Relaxed structures from a DFT study of randomly placed Co atoms on Ni sites in NiSi2 (Fm-3m); 12.1 per 100 lattice sites, or 36% of the Ni sites

They can include metastable forms, forms that only their symmetry keeps from distorting, and reference structures, such as a clean host or a free molecule. Many lattices were held, and may come from another functional. Learned potentials proposed many of the starting structures, and made any amorphous part.

A periodic cell (25 Co, 44 Ni and 138 Si atoms), relaxed in PBEsol with the lattice free:
207
Lattice="5.3228 -7.9937 7.9933 -10.6888 -8.0197 -2.6615 8.0284 -8.0147 -10.7085" pbc="T T T"
Si -1.342 -14.668 -12.038
Ni 0.018 -16.038 -10.693
Co -2.645 -13.357 -10.693
Ni 2.673 -13.363 -10.706
Ni 5.347 -10.694 -10.708
Si -1.345 -17.373 -9.364
Si 1.347 -17.388 -9.37
Si -4.022 -14.674 -9.381
Si -1.36 -14.683 -9.371
Si 1.341 -14.687 -9.363
Si -1.359 -12.021 -9.353
Si 6.675 -12.031 -9.358
Si 6.664 -9.326 -9.378
Si 4.034 -14.666 -9.35
Si 1.342 -12.015 -9.347
Si 4.007 -12.007 -9.333
Si 4.009 -9.353 -9.346
Ni 0.005 -18.69 -8.045
Ni -2.659 -16.041 -8.028
Ni 2.678 -16.035 -8.043
Co -5.351 -13.366 -8.027
Ni 0.01 -13.374 -8.029
Co 5.347 -13.35 -8.047
Co -2.654 -10.666 -8.016
Co 2.651 -10.686 -8.036
Ni 8.024 -10.67 -8.049
Co 5.35 -8.028 -8.04
Si 1.322 -20.07 -6.699
Si 3.987 -20.051 -6.703
Si -1.352 -17.393 -6.672
Si 1.327 -17.365 -6.705
Si 4.013 -17.356 -6.698
Si -4.015 -14.669 -6.705
Si -1.353 -14.681 -6.676
Si 1.36 -14.674 -6.672
Si 6.707 -14.667 -6.724
Si 4.027 -14.646 -6.698
Si 9.349 -12.059 -6.702
Si -6.695 -12.05 -6.698
Si -4.007 -12.036 -6.718
Si -1.353 -12.025 -6.69
Si 1.355 -12.019 -6.68
Si 4 -12.021 -6.711
Si 6.672 -12.03 -6.703
Si -3.997 -9.378 -6.692
Si 1.353 -9.362 -6.693
Si 4.004 -9.351 -6.728
Si -1.334 -9.346 -6.69
Si 6.665 -9.335 -6.711
Si 4.04 -6.684 -6.7
Ni 2.662 -18.675 -5.374
Ni 0.008 -16.032 -5.374
Ni 5.338 -16.033 -5.359
Co -2.672 -13.357 -5.37
Co 2.679 -13.354 -5.354
Co 8 -13.332 -5.374
Ni 5.346 -10.665 -5.356
Ni 2.669 -8.018 -5.358
Ni -5.347 -10.678 -5.333
Ni -0.001 -10.675 -5.349
Ni -2.678 -8.019 -5.334
Si 6.65 -20.028 -4.053
Si 9.363 -17.311 -4.052
Si 6.695 -14.65 -4.066
Si 9.367 -14.648 -4.062
Si -3.993 -12.053 -4.052
Si 1.325 -20.054 -4.022
Si 3.989 -20.051 -4.04
Si 1.318 -17.36 -4.024
Si 3.994 -17.36 -4.028
Si 6.687 -17.352 -4.04
Si -1.376 -17.344 -4.019
Si -3.984 -14.69 -4.035
Si -1.35 -14.683 -4.014
Si 1.32 -14.656 -4.023
Si 3.993 -14.675 -4.035
Si 11.998 -14.664 -4.05
Si -6.694 -12.033 -4.024
Si -1.334 -12.05 -4.028
Si 1.336 -12.036 -4.013
Si 4.008 -12.022 -4.046
Si 6.704 -12.008 -4.031
Si 9.334 -12.025 -4.023
Si -9.372 -9.356 -4.03
Si -6.692 -9.353 -4.023
Si -4 -9.361 -4.02
Si -1.322 -9.349 -3.995
Si 1.325 -9.324 -4.003
Si 4.01 -9.329 -4.041
Si 6.693 -9.341 -4.014
Si -3.997 -6.678 -4.013
Si -1.296 -6.668 -4.013
Si 1.335 -6.652 -3.988
Si 3.996 -6.636 -4.029
Si 1.354 -4.016 -4.011
Ni -0.002 -18.673 -2.696
Ni 5.34 -18.68 -2.711
Co -2.686 -16.011 -2.679
Ni 2.663 -16.031 -2.698
Ni 7.992 -16.012 -2.711
Co -0.005 -13.353 -2.694
Ni 5.338 -13.356 -2.689
Ni -5.339 -13.348 -2.673
Co 10.685 -13.333 -2.698
Ni -8.015 -10.667 -2.667
Ni -2.688 -10.694 -2.681
Ni 2.688 -10.667 -2.699
Co 8.003 -10.668 -2.688
Ni -10.675 -8.03 -2.658
Ni -5.345 -8.022 -2.679
Co -0.011 -8.02 -2.672
Ni 5.336 -8.007 -2.697
Ni -2.69 -5.34 -2.669
Co 2.687 -5.347 -2.65
Si -1.37 -17.355 -1.361
Si 6.676 -17.349 -1.357
Si -4.006 -14.712 -1.353
Si -1.342 -14.679 -1.386
Si 1.323 -14.66 -1.363
Si 6.684 -14.674 -1.362
Si 9.375 -14.669 -1.382
Si 12.006 -14.659 -1.362
Si -1.306 -12.028 -1.358
Si 1.319 -12.019 -1.352
Si 6.682 -11.987 -1.365
Si 9.351 -12.006 -1.383
Si -3.99 -9.35 -1.351
Si 4.006 -9.335 -1.36
Si 1.337 -6.678 -1.358
Si 4.009 -6.667 -1.354
Si -1.32 -3.986 -1.355
Si 1.339 -4.014 -1.373
Si 1.333 -20.042 -1.346
Si 1.322 -17.36 -1.342
Si 3.996 -17.363 -1.347
Si 3.978 -14.672 -1.349
Si -6.695 -12.034 -1.331
Si -4.001 -12.033 -1.345
Si 3.981 -12.029 -1.346
Si -1.316 -9.354 -1.341
Si 1.312 -9.356 -1.339
Si -9.362 -9.349 -1.33
Si -6.682 -9.349 -1.336
Si 6.697 -9.334 -1.348
Si -6.705 -6.672 -1.344
Si -4.019 -6.668 -1.336
Si -1.316 -6.685 -1.349
Si -4.01 -4.002 -1.316
Ni -0.013 -16.011 -0.008
Ni 5.34 -16.004 -0.032
Co 2.665 -13.354 -0.027
Ni -2.687 -13.349 0.001
Ni 7.998 -13.342 -0.035
Ni -5.329 -10.674 -0.013
Co -0.018 -10.685 -0.01
Ni 5.317 -10.671 -0.026
Ni -2.695 -7.999 -0.015
Ni 2.684 -8.019 -0.006
Ni -0.013 -5.335 -0.01
Si -1.369 -17.38 1.286
Si -4.062 -14.687 1.333
Si -1.349 -14.681 1.309
Si 1.344 -14.661 1.291
Si 3.999 -14.66 1.318
Si 6.665 -14.653 1.332
Si -6.7 -12.053 1.332
Si -1.338 -11.991 1.311
Si 1.339 -12.009 1.279
Si 3.997 -12.038 1.317
Si 6.668 -12.004 1.342
Si 9.344 -12.001 1.314
Si 3.999 -9.356 1.336
Si -3.999 -9.339 1.329
Si -1.315 -9.334 1.315
Si 1.302 -9.342 1.323
Si 6.694 -9.343 1.306
Si 3.986 -6.652 1.338
Si 1.33 -4.013 1.325
Si -4.031 -12.036 1.354
Si -1.337 -6.671 1.357
Si 1.325 -6.682 1.352
Ni -2.682 -16.01 2.641
Co 5.327 -13.348 2.641
Co 8.008 -10.666 2.632
Ni 5.324 -8.006 2.643
Co 2.663 -5.317 2.636
Co -5.357 -13.346 2.658
Ni -0.011 -13.344 2.657
Ni -2.688 -10.666 2.668
Ni 2.663 -10.678 2.656
Co -0.015 -8.016 2.653
Si -4.042 -14.663 3.997
Si -1.379 -14.66 3.992
Si -1.368 -12.015 4.002
Si 1.328 -11.981 3.974
Si 4.042 -12.006 3.983
Si 6.658 -9.378 3.968
Si -1.324 -9.312 3.98
Si 1.335 -9.295 3.988
Si 3.988 -9.324 4.022
Si 1.319 -6.658 3.999
Si 3.956 -6.661 4.013
Co -2.684 -13.343 5.328
Ni -0.015 -10.675 5.333
Co 5.326 -10.661 5.328
Co 2.65 -8.004 5.338
Si 3.988 -9.322 6.64

A periodic cell (25 Co, 44 Ni and 138 Si atoms), relaxed in PBEsol with the lattice free:
207
Lattice="8.0035 7.9922 -5.3212 -10.6994 8.016 -2.6668 0.002 8.0258 13.3563" pbc="T T T"
Si -4.034 14.683 -6.648
Si -1.337 14.688 -6.647
Ni 7.994 7.989 -5.32
Co -0.021 10.683 -5.327
Ni -2.701 13.341 -5.33
Si 3.985 6.647 -3.971
Si -4.02 9.333 -3.992
Si -1.334 9.344 -3.991
Si 1.29 9.333 -3.989
Si 3.975 9.328 -3.971
Si 6.677 9.346 -3.979
Si -6.721 12.018 -3.994
Si -4.034 12.018 -3.989
Si -1.335 12.013 -4.005
Si 1.322 11.99 -4.01
Si 4.008 12.014 -3.971
Si -4.032 14.703 -3.971
Si -1.358 14.707 -3.985
Si 1.312 14.691 -4.012
Co 2.689 5.319 -2.668
Co -5.331 8.011 -2.667
Co -0.025 8.012 -2.659
Ni 5.334 8.004 -2.663
Ni -8.024 10.681 -2.655
Ni -2.691 10.703 -2.654
Ni 2.659 10.67 -2.655
Ni -5.36 13.339 -2.65
Ni 0.004 13.339 -2.646
Co -2.704 15.994 -2.637
Si -4.012 3.995 -1.343
Si -1.319 4.008 -1.322
Si 1.312 4.022 -1.33
Si -6.684 6.696 -1.349
Si -4.009 6.688 -1.342
Si -1.312 6.663 -1.319
Si 1.329 6.658 -1.314
Si 3.963 6.67 -1.309
Si -9.342 9.349 -1.319
Si -6.684 9.324 -1.33
Si -4.03 9.336 -1.339
Si -1.335 9.331 -1.344
Si 1.331 9.293 -1.319
Si 4.005 9.34 -1.28
Si 6.678 9.348 -1.285
Si -6.722 12.024 -1.297
Si -4.031 12.023 -1.308
Si -1.345 12.017 -1.324
Si 1.345 11.989 -1.318
Si 4.033 11.997 -1.308
Si -4.036 14.698 -1.311
Si -1.364 14.697 -1.335
Si 1.321 14.698 -1.325
Si -4.035 17.366 -1.335
Si -1.366 17.36 -1.34
Ni -2.686 2.654 0.012
Ni -5.339 5.345 -0.006
Co -0.026 5.332 0.012
Co -8.023 8.005 -0.002
Ni -2.679 8.025 0.012
Co 2.668 8.012 0.013
Ni -5.347 10.683 0.009
Ni -0.018 10.686 0.011
Co 5.339 10.679 0.016
Ni -2.679 13.341 0.025
Ni 2.644 13.352 0.016
Ni -5.352 16.02 0.029
Ni -0.019 16.004 0.024
Ni -2.693 18.696 0.025
Si 1.328 4.039 1.34
Si -4 6.672 1.342
Si -1.327 6.652 1.346
Si 1.336 6.659 1.324
Si -4.031 9.349 1.342
Si -1.324 9.328 1.347
Si 3.994 9.349 1.347
Si -6.733 9.368 1.34
Si -9.356 12.027 1.349
Si 6.675 12.01 1.322
Si 4.008 14.666 1.346
Si -1.339 17.379 1.348
Si -1.339 4.03 1.353
Si 3.974 6.687 1.352
Si -9.356 9.35 1.355
Si 1.364 9.329 1.351
Si -6.72 12.037 1.37
Si -4.053 12.028 1.381
Si -1.346 12.011 1.368
Si 1.34 11.992 1.372
Si 4.006 11.973 1.351
Si -6.707 14.663 1.352
Si -4.044 14.683 1.375
Si -1.361 14.692 1.354
Si 1.324 14.688 1.355
Si -4.039 17.369 1.361
Si 1.317 17.376 1.363
Si -1.342 20.027 1.355
Ni 0.003 2.661 2.657
Co 2.673 5.34 2.67
Co -2.692 5.354 2.667
Ni -5.351 8.02 2.668
Ni -0.013 8.018 2.683
Co -8.029 10.68 2.683
Ni -2.676 10.667 2.668
Co 2.653 10.687 2.686
Co -5.347 13.358 2.68
Ni -0.017 13.36 2.684
Ni 5.326 13.353 2.692
Ni -2.674 16.026 2.679
Ni 2.667 15.993 2.698
Co -0.027 18.69 2.693
Ni -2.693 21.362 2.696
Si -1.33 4.025 4.01
Si -1.332 6.648 4.012
Si -3.993 6.674 3.991
Si 1.337 6.653 4.002
Si -6.694 9.394 4.01
Si -4.031 9.37 4.026
Si -1.327 9.352 4.039
Si 1.331 9.355 4.023
Si 3.994 9.357 4.013
Si -9.351 12.033 3.977
Si -6.677 12.013 4.002
Si -4.033 12.042 4.036
Si 1.321 11.986 4.03
Si 3.984 11.984 4.02
Si 6.66 12.006 4.018
Si -6.672 14.688 4.014
Si -4.043 14.679 4.038
Si -1.378 14.678 4.038
Si 1.311 14.681 4.032
Si 4.002 14.667 4.033
Si 6.689 14.69 4.007
Si -4.052 17.347 4.014
Si -6.686 17.353 4.013
Si -1.346 17.365 4.016
Si 1.324 17.388 4.025
Si -4.03 20.001 4.004
Si -1.341 20.02 4.013
Si -1.358 12.011 4.054
Co 0.003 5.35 5.344
Ni -2.691 8.019 5.346
Ni 2.669 8.009 5.346
Co 5.339 10.688 5.348
Co -5.344 10.673 5.354
Co -0.012 10.681 5.356
Ni -8.025 13.363 5.353
Co -2.675 13.362 5.364
Ni 2.65 13.366 5.377
Co -5.365 16.04 5.357
Ni -0.012 16.019 5.358
Ni 5.325 16.002 5.369
Ni -2.688 18.69 5.366
Co 2.669 18.691 5.365
Ni -0.031 21.366 5.357
Si -1.301 6.684 6.664
Si 1.322 6.678 6.677
Si -1.321 9.348 6.692
Si 1.319 9.338 6.687
Si -4.016 9.374 6.678
Si -6.679 12.013 6.671
Si -4.019 12.025 6.661
Si -1.348 12.012 6.672
Si 1.302 11.995 6.69
Si 4.009 11.995 6.674
Si -9.348 14.735 6.674
Si -6.694 14.716 6.687
Si -4.033 14.693 6.657
Si -1.365 14.675 6.69
Si 1.309 14.697 6.719
Si 3.994 14.682 6.711
Si 6.685 14.685 6.683
Si -6.708 17.347 6.69
Si -4.043 17.339 6.678
Si -1.334 17.37 6.705
Si 1.323 17.39 6.698
Si 3.982 17.366 6.686
Si -4.024 20.023 6.685
Si -1.334 20.024 6.699
Si 1.325 20.018 6.684
Co -0.008 8.013 8.016
Ni -2.679 10.689 8.03
Ni 2.667 10.695 8.018
Ni -5.351 13.36 8.02
Ni -0.011 13.361 8.034
Ni 5.351 13.353 8.022
Co -8.026 16.038 8.029
Ni -2.679 16.03 8.02
Ni 2.661 16.018 8.036
Ni -5.346 18.709 8.031
Si -1.306 9.355 9.349
Si -6.686 12.015 9.347
Si -9.343 14.726 9.335
Si 1.32 9.345 9.366
Si -4.016 9.367 9.362
Si -4.026 12.025 9.351
Si -1.33 12.01 9.37
Si 1.329 12.014 9.395
Si 3.988 12.012 9.366
Si -6.681 14.724 9.351
Si -4.03 14.702 9.351
Si -1.332 14.711 9.377
Si 1.324 14.684 9.421
Si -6.695 17.346 9.361
Co -0.017 10.692 10.698
Ni -2.682 13.365 10.683
Si -1.329 9.377 12.006
Si 1.345 9.376 11.997

A periodic cell (25 Co, 44 Ni and 138 Si atoms), relaxed in PBEsol with the lattice free:
207
Lattice="-2.6568 -13.3686 0 -10.6699 2.6822 -8.0198 5.3208 -2.675 -13.345" pbc="T T T"
Si -6.687 -12.058 -20.024
Si -6.673 -9.365 -20.019
Si -6.669 -6.681 -20.024
Si -6.684 -3.988 -20.028
Si -4.02 -1.31 -20.04
Co -5.338 -13.364 -18.702
Ni -8.007 -10.672 -18.691
Ni -5.346 -8.025 -18.688
Co -2.679 -5.336 -18.684
Ni -5.351 -2.676 -18.716
Si -6.686 -12.059 -17.363
Si -4.032 -12.053 -17.373
Si -1.329 -6.669 -17.39
Si -4.014 -4.012 -17.36
Si -1.339 -4.006 -17.381
Si -4.023 -1.325 -17.373
Si -1.358 -1.338 -17.381
Si -9.346 -12.05 -17.33
Si -6.681 -9.359 -17.34
Si -3.996 -9.343 -17.348
Si -6.647 -6.647 -17.335
Si -3.997 -6.644 -17.346
Si -6.67 -3.992 -17.331
Si -6.694 -1.313 -17.347
Ni -2.67 -13.355 -16.019
Ni -5.33 -10.685 -16.039
Ni -8.004 -8.007 -16.033
Ni -2.666 -8.02 -16.028
Co -5.339 -5.334 -16.015
Ni -0.008 -5.342 -16.015
Co -8.011 -2.676 -16.028
Ni -2.682 -2.667 -16.017
Co -5.33 -0.004 -16.029
Si -1.344 -14.702 -14.665
Si -9.346 -12.036 -14.691
Si -6.708 -12.024 -14.7
Si -4.017 -12.013 -14.679
Si -1.356 -12.021 -14.664
Si 1.319 -12.018 -14.676
Si -9.333 -9.398 -14.679
Si -1.348 -9.359 -14.666
Si -6.667 -9.346 -14.658
Si -4.004 -9.349 -14.659
Si 1.317 -9.333 -14.687
Si -9.316 -6.682 -14.686
Si -6.64 -6.674 -14.672
Si -4.024 -6.679 -14.688
Si -1.331 -6.691 -14.683
Si 1.323 -6.703 -14.691
Si -6.671 -3.987 -14.697
Si -4.021 -4.016 -14.694
Si -1.334 -3.996 -14.684
Si 1.314 -4.01 -14.666
Si -6.69 -1.316 -14.702
Si -4.038 -1.32 -14.704
Si -1.345 -1.342 -14.687
Co -7.991 -10.685 -13.365
Co -5.331 -8.015 -13.358
Co -0.016 -8.023 -13.357
Ni -8.015 -5.341 -13.354
Ni -2.669 -5.339 -13.359
Co -0.012 -2.66 -13.365
Co -8.024 -0.005 -13.353
Ni -5.344 -13.371 -13.348
Ni 0.008 -13.354 -13.342
Co -2.679 -10.709 -13.347
Ni 2.669 -10.705 -13.338
Ni 2.666 -5.352 -13.349
Ni -5.329 -2.668 -13.337
Si -9.357 -12.015 -12.056
Si 1.331 -14.734 -11.99
Si -6.696 -11.996 -12.044
Si -4.006 -12.025 -12.028
Si -1.354 -12.022 -12.018
Si 1.326 -12.038 -11.995
Si -9.312 -9.374 -12.011
Si -1.35 -9.354 -12.047
Si -6.686 -9.329 -12.036
Si -4.018 -9.349 -12.047
Si 1.304 -9.332 -12.039
Si -9.3 -6.699 -12.003
Si -6.648 -6.686 -12.01
Si -4.021 -6.684 -12.029
Si -1.33 -6.681 -12.021
Si 1.294 -6.673 -12.021
Si -9.326 -3.987 -12.02
Si -6.667 -4.012 -11.992
Si -4.004 -4.02 -12.001
Si -1.308 -4.013 -12.022
Si 1.314 -3.995 -11.993
Si 3.981 -3.98 -11.997
Si 1.329 -1.367 -12.006
Si -9.333 -1.327 -12.032
Si -6.711 -1.323 -12.023
Si -4.018 -1.335 -12.013
Si -1.321 -1.342 -12.035
Ni -2.67 -13.365 -10.674
Co -10.659 -10.685 -10.679
Ni -5.334 -10.702 -10.674
Ni 0.002 -10.691 -10.678
Co -8.001 -8.008 -10.671
Ni -2.674 -8.028 -10.67
Ni 2.665 -8.031 -10.688
Co -0.016 -5.355 -10.677
Ni -10.676 -5.345 -10.689
Co -5.316 -5.342 -10.68
Co -8.023 -2.674 -10.688
Ni -2.661 -2.656 -10.682
Co 2.653 -2.665 -10.676
Ni -5.333 0.01 -10.687
Si -6.675 -12.034 -9.355
Si -3.992 -12.026 -9.352
Si -11.991 -9.381 -9.354
Si -9.336 -9.357 -9.378
Si -1.333 -9.356 -9.362
Si 1.345 -9.358 -9.352
Si -6.688 -9.334 -9.381
Si -4.018 -9.349 -9.366
Si -9.312 -6.686 -9.367
Si -6.663 -6.659 -9.379
Si -4.012 -6.658 -9.361
Si -1.32 -6.678 -9.364
Si 1.337 -6.649 -9.352
Si -9.316 -3.998 -9.36
Si -6.652 -3.989 -9.357
Si -1.324 -4.022 -9.359
Si 1.345 -4.02 -9.354
Si -6.67 -1.368 -9.355
Si -9.324 -1.33 -9.367
Si -6.694 1.349 -9.373
Si -9.339 1.363 -9.361
Si -1.321 -12.054 -9.329
Si 1.316 -12.055 -9.314
Si -4.019 -4.004 -9.336
Si 1.356 -1.353 -9.328
Si -4.023 -1.345 -9.328
Si -1.33 -1.343 -9.336
Co -0.011 -13.354 -8.013
Ni -7.985 -10.696 -8.016
Ni -2.677 -10.679 -8.022
Ni -10.662 -8.004 -8.012
Ni -5.334 -8.025 -8.01
Ni 0.001 -8.042 -8.01
Ni -2.659 -5.356 -8.01
Ni -8.015 -5.344 -8.008
Ni -10.665 -2.671 -8.007
Co -5.323 -2.664 -8.021
Ni -0.024 -2.673 -8.007
Ni -8 0.003 -8.028
Ni -2.666 0.014 -8.029
Si -6.674 -12.055 -6.665
Si -1.325 -12.06 -6.664
Si -3.985 -12.049 -6.663
Si -9.351 -9.379 -6.687
Si -6.674 -9.356 -6.686
Si -1.324 -9.383 -6.68
Si -3.999 -9.35 -6.68
Si -9.325 -6.679 -6.682
Si -6.655 -6.65 -6.682
Si -4.008 -6.657 -6.666
Si -1.326 -6.681 -6.686
Si 1.355 -6.671 -6.689
Si -9.3 -3.981 -6.657
Si -6.641 -3.98 -6.675
Si -4.015 -3.983 -6.658
Si -1.349 -3.992 -6.659
Si 1.353 -4.001 -6.684
Si -4.008 -1.356 -6.658
Si -9.298 -1.334 -6.671
Si -6.643 -1.342 -6.672
Si 1.341 -1.331 -6.653
Si -6.677 1.319 -6.662
Si -1.335 -1.329 -6.641
Ni -8 -8.017 -5.351
Ni -2.651 -8.029 -5.355
Ni -0.009 -5.364 -5.353
Co -2.671 -13.343 -5.333
Ni -5.33 -10.681 -5.34
Ni 0.01 -10.681 -5.337
Co -5.335 -5.363 -5.35
Co -2.653 -2.673 -5.334
Co -5.326 0.014 -5.339
Si -6.674 -12.053 -4.01
Si -1.309 -12.069 -3.999
Si -3.985 -12.045 -4.004
Si -6.679 -9.351 -4.009
Si -1.318 -9.364 -4.008
Si -3.99 -9.349 -4.013
Si -6.642 -6.663 -4.016
Si -1.342 -6.669 -3.994
Si -3.994 -6.648 -4.008
Si -3.987 -4.021 -4.022
Si -1.351 -4.007 -4.006
Si -3.997 -1.342 -4.034
Si -1.327 -1.34 -4.021
Si 1.34 -1.326 -4.014
Ni -2.666 -10.677 -2.668
Ni -5.33 -8.037 -2.682
Co -2.657 -5.359 -2.666
Ni -0.011 -2.678 -2.658
Ni -2.672 0.01 -2.66
Si -3.978 -12.044 -1.314
Si -1.318 -9.368 -1.33
Si -1.337 -6.667 -1.344
Si -1.344 -4.026 -1.348
Si -1.322 -1.324 -1.323
Co -2.663 -13.363 -0.006
